Ca2AlNbO6 in P4/mmm
functional: DFT (PBE)
volume per atom: 11.8 A^3/atom